Computed values

Formula, System, Method, Remark, ¹³C isotropic hyperfine parameter a_iso [MHz], Anisotropic ¹³C HFC A_aniso (A∥ = A_iso + 2A_aniso) [MHz]
4H-silicon carbide, "Ga_Si–S_C pair, 4H polytype, charge 0, spin 1/2, on the hexagonal site of C and the hexagonal site of Si, about C1 symmetry, nucleus: C with 4 Si at 1.88 to 1.89 Å, 3.56 Å from the atom with the most spin", r²SCAN on HSE06 geometries, may not be the lowest state of this charge; the cell is far too small for this state; sensitive to the k-mesh; in a test radical the isotropic part was over 25% off the all-electron value, 33.5, -0.15
cubic diamond (carbon), "N_C–S_C pair, charge +2, spin 1/2, about C3v symmetry, nucleus: C with 4 C at 1.52 to 1.54 Å, 5.35 Å from the atom with the most spin, mean of 3 alike", r²SCAN on HSE06 geometries, in a test radical the isotropic part was over 25% off the all-electron value, 8.64, 1.06